First-principles data

C2/m β-Ga₂O₃ with 8.33% Sb-for-Ga substitution (3.2×10²¹ dopants per cm³), charge-neutral periodic doping, site bonded to 6 oxygen atoms, cell fixed to the undoped r2SCAN lattice, dopant site symmetry m, no spin-orbit interaction
functional: DFT (r2SCAN)
remark: not checked against measurements
shift of the valence band edge on doping (aligned at the host's cores): -0.051 eV
spectral weight kept by the valence band edge: 85 %
share of the valence band edge on Sb: 0.4 %

sulfur-doped GaAs (F-43m) with a dopant concentration of 8.1×10²⁰ atoms/cm³ (3.7% of the arsenic replaced), periodically repeated neutral dopants, lattice constants fixed at the undoped r2SCAN values, no SOC
functional: DFT (r2SCAN)
remark: not checked against measurements
shift of the valence band edge on doping (aligned at the host's cores): -0.081 eV
spectral weight kept by the valence band edge: 97 %
share of the valence band edge on S: 1.3 %
shift of the conduction band edge on doping (aligned at the host's cores): -0.217 eV
spectral weight kept by the conduction band edge: 79 %
share of the conduction band edge on S: 5.2 %

InAs (F-43m) with O on 3.12% of the As sites (5.6×10²⁰ cm⁻³), periodic array of neutral dopants, at the undoped r2SCAN+rVV10 lattice, no spin-orbit coupling
functional: DFT (r2SCAN)
remark: not checked against measurements; its carriers are neither clearly free nor bound
shift of the valence band edge on doping (aligned at the host's cores): -0.064 eV
spectral weight kept by the valence band edge: 92 %
share of the valence band edge on O: 1.0 %

heavily Al-doped 4H-SiC (P6_3mc) with 2.78% substitution on the Si sublattice (1.3×10²¹ cm⁻³), uncharged dopants in a regular array, each on a hexagonal site next to 4 carbon atoms, r2SCAN lattice as before doping, 3m symmetry at the dopant, SOC ignored
functional: DFT (r2SCAN)
remark: not checked against measurements; another form is close in energy, and other methods may prefer it
shift of the valence band edge on doping (aligned at the host's cores): 0.105 eV
spectral weight kept by the valence band edge: 89 %
share of the valence band edge on Al: 2.4 %
shift of the conduction band edge on doping (aligned at the host's cores): 0.069 eV
spectral weight kept by the conduction band edge: 99 %
share of the conduction band edge on Al: 0.8 %

Si3Ge (P-4m2) with P on 12.5% of the Ge sites (1.5×10²¹ cm⁻³), ordered alloy, periodic array of neutral dopants, at the undoped r2SCAN lattice, no spin-orbit coupling
functional: HSE06 on r2SCAN geometries
remark: not checked against measurements
shift of the valence band edge on doping (aligned at the host's cores): -0.115 eV
spectral weight kept by the valence band edge: 96 %
share of the valence band edge on P: 2.4 %
shift of the conduction band edge on doping (aligned at the host's cores): -0.187 eV
spectral weight kept by the conduction band edge: 96 %
share of the conduction band edge on P: 8.6 %

tetragonal SnO₂ (P42/mnm) with 6.25% of the Sn atoms replaced by Nb (1.7×10²¹ cm⁻³), periodically repeated neutral dopants, lattice constants fixed at the undoped r2SCAN values, no SOC
functional: DFT (r2SCAN)
remark: not checked against measurements; dopant states pin the Fermi level, so the carrier count is an estimate
shift of the valence band edge on doping (aligned at the host's cores): -0.025 eV
spectral weight kept by the valence band edge: 100 %
share of the valence band edge on Nb: 0.0 %
spin splitting of the valence band edge (minority minus majority): -0.002 eV
shift of the conduction band edge on doping (aligned at the host's cores): 0.216 eV
spectral weight kept by the conduction band edge: 90 %

Si3Ge (P-4m2) with P on 4.17% of the Si sites (1.5×10²¹ cm⁻³), ordered alloy, periodic array of neutral dopants, site beside 4 Si, at the undoped r2SCAN lattice, site symmetry -42m, no spin-orbit coupling
functional: HSE06 on r2SCAN geometries
remark: not checked against measurements; another form is close in energy, and other methods may prefer it
shift of the valence band edge on doping (aligned at the host's cores): -0.098 eV
spectral weight kept by the valence band edge: 98 %
share of the valence band edge on P: 2.5 %
shift of the conduction band edge on doping (aligned at the host's cores): -0.083 eV
spectral weight kept by the conduction band edge: 100 %
share of the conduction band edge on P: 2.0 %

silicon-doped InP (F-43m) with a dopant concentration of 3.1×10²⁰ atoms/cm³ (1.56% of the phosphorus replaced), periodic doping, neutral charge state, lattice vectors held at pristine r2SCAN+rVV10 values, SOC off
functional: TASK on r2SCAN geometries
remark: not checked against measurements
shift of the valence band edge on doping (aligned at the host's cores): 0.114 eV
spectral weight kept by the valence band edge: 83 %
share of the valence band edge on Si: 5.6 %
shift of the conduction band edge on doping (aligned at the host's cores): 0.040 eV
spectral weight kept by the conduction band edge: 98 %
share of the conduction band edge on Si: 0.3 %

SiGe (F-43m) with C on 6.25% of the Si sites (1.5×10²¹ cm⁻³), ordered alloy, periodic array of neutral dopants, at the undoped r2SCAN lattice, no spin-orbit coupling
functional: DFT (r2SCAN)
remark: not checked against measurements
shift of the valence band edge on doping (aligned at the host's cores): -0.014 eV
spectral weight kept by the valence band edge: 94 %
share of the valence band edge on C: 3.0 %
shift of the conduction band edge on doping (aligned at the host's cores): 0.001 eV
spectral weight kept by the conduction band edge: 94 %
share of the conduction band edge on C: 3.9 %

bulk Ge (Fd-3m) containing Al_Ge defects at a site fraction of 0.463% (2.0×10²⁰ cm⁻³), periodically repeated neutral dopants, lattice constants fixed at the undoped r2SCAN values, no SOC, L-point conduction band edge
functional: TASK on r2SCAN geometries
remark: not checked against measurements
shift of the valence band edge on doping (aligned at the host's cores): 0.028 eV
spectral weight kept by the valence band edge: 99 %
share of the valence band edge on Al: 0.4 %
shift of the conduction band edge on doping (aligned at the host's cores): 0.023 eV
spectral weight kept by the conduction band edge: 99 %
share of the conduction band edge on Al: 0.2 %

SiGe (F-43m) with N on 3.12% of the Ge sites (7.3×10²⁰ cm⁻³), ordered alloy, periodic array of neutral dopants, at the undoped r2SCAN lattice, site symmetry 3m, no spin-orbit coupling
functional: LAK on r2SCAN geometries
remark: not checked against measurements
shift of the valence band edge on doping (aligned at the host's cores): -0.041 eV
spectral weight kept by the valence band edge: 89 %
share of the valence band edge on N: 1.5 %
spin splitting of the valence band edge (minority minus majority): -0.016 eV

crystalline Si₃Ge (P-4m2) with 7.5×10²⁰ cm⁻³ of Al impurities at 6.25% Ge-site occupancy, ordered-alloy model without spin-orbit coupling, periodic arrangement of neutral dopant atoms, undoped bulk r2SCAN cell dimensions
functional: DFT (r2SCAN)
remark: not checked against measurements
shift of the valence band edge on doping (aligned at the host's cores): 0.098 eV
spectral weight kept by the valence band edge: 97 %
share of the valence band edge on Al: 2.3 %
shift of the conduction band edge on doping (aligned at the host's cores): 0.075 eV
spectral weight kept by the conduction band edge: 96 %
share of the conduction band edge on Al: 1.3 %

InAs (F-43m) with Tl on 6.25% of the In sites (1.1×10²¹ cm⁻³), periodic array of neutral dopants, at the undoped r2SCAN+rVV10 lattice, no spin-orbit coupling
functional: DFT (r2SCAN)
remark: not checked against measurements
shift of the valence band edge on doping (aligned at the host's cores): 0.027 eV
spectral weight kept by the valence band edge: 99 %
share of the valence band edge on Tl: 1.9 %
shift of the conduction band edge on doping (aligned at the host's cores): -0.072 eV
spectral weight kept by the conduction band edge: 99 %
share of the conduction band edge on Tl: 4.1 %

4H-SiC (P63mc) with Te on 1.56% of the Si sites (7.6×10²⁰ cm⁻³), periodic array of neutral dopants, site beside 4 C (hexagonal), at the undoped r2SCAN lattice, site symmetry 3m, no spin-orbit coupling
functional: HSE06 on r2SCAN geometries
remark: not checked against measurements; another form is close in energy, and other methods may prefer it
shift of the valence band edge on doping (aligned at the host's cores): -0.030 eV
spectral weight kept by the valence band edge: 99 %
share of the valence band edge on Te: 0.6 %
shift of the conduction band edge on doping (aligned at the host's cores): -0.020 eV
spectral weight kept by the conduction band edge: 84 %
share of the conduction band edge on Te: 3.4 %

SiGe (F-43m) with B on 3.7% of the Si sites (8.7×10²⁰ cm⁻³), ordered alloy, periodic array of neutral dopants, at the undoped r2SCAN lattice, no spin-orbit coupling
functional: TASK on r2SCAN geometries
remark: not checked against measurements
shift of the valence band edge on doping (aligned at the host's cores): 0.095 eV
spectral weight kept by the valence band edge: 99 %
share of the valence band edge on B: 1.9 %
shift of the conduction band edge on doping (aligned at the host's cores): 0.072 eV
spectral weight kept by the conduction band edge: 99 %
share of the conduction band edge on B: 0.9 %

In₂O₃ (cubic, Ia-3) with a substitutional Al content of 4.8×10²⁰/cm³ (1.56% of In lattice sites), neutral impurity under periodic boundary conditions, site surrounded by 6 O, site-symmetry group -3, cell held at the undoped r2SCAN lattice, without spin-orbit coupling
functional: DFT (r2SCAN)
remark: not checked against measurements; another form is close in energy, and other methods may prefer it
shift of the valence band edge on doping (aligned at the host's cores): 0.010 eV
spectral weight kept by the valence band edge: 97 %
share of the valence band edge on Al: 0.0 %
shift of the conduction band edge on doping (aligned at the host's cores): 0.011 eV
spectral weight kept by the conduction band edge: 100 %
share of the conduction band edge on Al: 0.4 %